## Sn3PtS8 [P2/m], sheet, 1 layer
HSE06+D3 results
average nearest-neighbor distance ⟨dNN⟩: 2.478 Å
thickness t measured between outermost atomic centres: 2.947 Å
a-axis length: 3.615 Å
lattice constant b: 12.47 Å

## HgSbAs [P3m1, #156], (11-20) slab, 9.9 Å slab
r²SCAN results
average nearest-neighbor distance ⟨dNN⟩: 2.742 Å
distance between the top and bottom atomic planes of the slab: 8.570 Å
separation of the closest pair of atoms: 2.581 Å

## SrMg₂Ir₂ [I4/mmm, #139], (100) slab, 8.7 Å slab
r²SCAN results
average nearest-neighbor distance ⟨dNN⟩: 2.621 Å
distance between the top and bottom atomic planes of the slab: 6.801 Å
separation of the closest pair of atoms: 2.394 Å

## Mg₄ScRh₅ [P4/mmm, #123], (110) slab, 4.4 Å slab
r²SCAN results
average nearest-neighbor distance ⟨dNN⟩: 2.604 Å
distance between the top and bottom atomic planes of the slab: 3.059 Å
separation of the closest pair of atoms: 2.563 Å

## K₂CdSiTe₄ [I-42m, #121], (100) slab, 8.5 Å slab
HSE results
average nearest-neighbor distance ⟨dNN⟩: 2.822 Å
distance between the top and bottom atomic planes of the slab: 7.330 Å
separation of the closest pair of atoms: 2.525 Å

## NbNiTe₅ [Cmcm, #63], two-dimensional structure, 2-layer
r²SCAN+D3(BJ) results
average nearest-neighbor distance ⟨dNN⟩: 2.642 Å
thickness t measured between outermost atomic centres: 11.19 Å
average interlayer distance d: 6.684 Å

## HfZr₂TiTe₈ [P2/m, #10], two-dimensional structure, 2-layer
r²SCAN+D3(BJ) results
average nearest-neighbor distance ⟨dNN⟩: 2.834 Å
thickness t measured between outermost atomic centres: 10.32 Å
average interlayer distance d: 6.732 Å

## RhAsTe [Pca2₁, #29], (010) slab, 12.3 Å slab
HSE results
average nearest-neighbor distance ⟨dNN⟩: 2.482 Å
distance between the top and bottom atomic planes of the slab: 10.74 Å
separation of the closest pair of atoms: 2.372 Å

## Ba₂SrSeO₆ [Fm-3m, #225], (110) slab, 11.8 Å slab
HSE results
average nearest-neighbor distance ⟨dNN⟩: 2.034 Å
distance between the top and bottom atomic planes of the slab: 10.97 Å
separation of the closest pair of atoms: 1.722 Å

## Ru2CoCuAl4 [P4mm], (110) surface, 4.2 Å film
GGA-PBEsol results
average nearest-neighbor distance ⟨dNN⟩: 2.486 Å
distance between the top and bottom atomic planes of the slab: 2.274 Å
separation of the closest pair of atoms: 2.391 Å

## TaN [I4₁md, #109], (110) slab, 13.3 Å slab
HSE results
average nearest-neighbor distance ⟨dNN⟩: 2.156 Å
distance between the top and bottom atomic planes of the slab: 12.20 Å
separation of the closest pair of atoms: 2.084 Å

## Sc4HfAl2 [R-3m], (0001) surface, 21.8 Å film
r²SCAN results
average nearest-neighbor distance ⟨dNN⟩: 2.876 Å
distance between the top and bottom atomic planes of the slab: 20.64 Å
separation of the closest pair of atoms: 2.807 Å